DFT results

Q: What does GGA-PBEsol give for the (11-20) surface of KBiS2 (space group R-3m) (10.2 Å film)?
A: The surface energy is 0.50 J/m².

Task: estimate the MACE-MPA-0 (machine-learned potential) result for the (010) surface of Ge5STe4 (space group Cm, #8) (slab thickness = 4.1 Å).
Answer: surface energy 0.16 J/m²

When Cu (Fm-3m) is measured, the mean surface energy is 1.7 J/m² (approximate, solid-vapour).
Q: What does PET-OMat-S (machine-learned potential) give for the (001) surface of fcc Cu (slab thickness = 10.9 Å)?
A: The surface energy is 1.60 J/m².

Task: estimate the MACE-MPA-0+D3(BJ) (machine-learned potential) result for the (10-10) surface of wurtzite ZnO (slab thickness = 14.2 Å).
Answer: surface energy 1.21 J/m²

Q: What does PET-MAD-S 1.6 (machine-learned potential) give for the (11-20) surface of Cr2GaC MAX phase (slab thickness = 4.3 Å)?
A: The surface energy is 2.47 J/m².

Task: estimate the GGA-PBE result for the (010) surface of WSiGe (space group Pmmn, #59) (slab thickness = 12.1 Å).
Answer: surface energy 1.88 J/m²

Q: What does r²SCAN give for the (110) surface of Ru2Pt (space group C2/m) (10.4 Å film) (remark: doubtful: it includes the strain energy of another functional's geometry)?
A: The surface energy is 2.95 J/m².

Q: What does GGA-PBEsol give for the (001) surface of rock-salt TiN (space group Fm-3m) (6.3 Å film)?
A: The surface energy is 1.48 J/m².

Q: What does GGA-PBE give for the (100) surface of Mg4PdZn (space group C2/m, #12) (slab thickness = 10.0 Å)?
A: The surface energy is 0.70 J/m².

Q: What does GGA-PBE give for the (100) surface of VO2(R) (slab thickness = 11.3 Å) (remark: doubtful: it includes the strain energy of another functional's geometry)?
A: The surface energy is 0.46 J/m².

Experimentally, Ag (Fm-3m) has a mean surface energy of 1.14 J/m².
Task: estimate the MACE-MPA-0 (machine-learned potential) result for the (001) surface of 3C-Ag (slab thickness = 6.1 Å).
Answer: surface energy 0.80 J/m²

Task: estimate the GGA-PBE result for the (100) surface of CaSc2CO2 (space group I4/mmm) (5.9 Å film).
Answer: surface energy 1.19 J/m²

Task: estimate the GGA-PBE result for the (010) surface of Cd3SSeTe (space group Cm) (6.6 Å film).
Answer: surface energy 0.27 J/m²

Q: What does BLYP give for the (111) surface of cubic Ag2O (slab thickness = 8.1 Å) (remark: doubtful: it includes the strain energy of another functional's geometry)?
A: The surface energy is 0.35 J/m².

Task: estimate the PET-MAD-S 1.6 (machine-learned potential) result for the (001) surface of ScInN2 (space group I41/amd) (6.8 Å film).
Answer: surface energy 1.15 J/m²

Q: What does GGA-PBE give for the (001) surface of CeFeNiSi (space group Cmcm) (4.0 Å film)?
A: The surface energy is 1.53 J/m².

Q: What does r²SCAN give for the (100) surface of SnSiO4 (space group Pmn21) (5.9 Å film)?
A: The surface energy is 0.89 J/m².

Task: estimate the PET-OMat-S (machine-learned potential) result for the (100) surface of AgNiIn (space group I4mm, #107) (slab thickness = 6.3 Å).
Answer: surface energy 0.88 J/m²

Q: What does r²SCAN give for the (11-20) surface of InScO3 (space group R3c) (5.4 Å film) (remark: doubtful: it includes the strain energy of another functional's geometry)?
A: The surface energy is 1.41 J/m².

Task: estimate the GGA-PBE result for the (100) surface of Cs2PdI2F4 (space group C2/m) (8.8 Å film).
Answer: surface energy 0.11 J/m²

Task: estimate the GGA-PBE result for the (11-20) surface of θ-TaN (space group P-6m2) (7.3 Å film) (remark: doubtful: it includes the strain energy of another functional's geometry).
Answer: surface energy 3.17 J/m²

Task: estimate the r²SCAN result for the (11-20) surface of TiTaCN (space group R3m) (9.2 Å film) (remark: doubtful: it includes the strain energy of another functional's geometry).
Answer: surface energy 3.12 J/m²

Task: estimate the GGA-PBEsol result for the (110) surface of RuNiAl2 (space group P4/mmm, #123) (slab thickness = 6.3 Å).
Answer: surface energy 2.18 J/m²

Q: What does WC give for the (11-20) surface of HfSiC2 (space group R3m) (8.3 Å film) (remark: doubtful: it includes the strain energy of another functional's geometry)?
A: The surface energy is 1.80 J/m².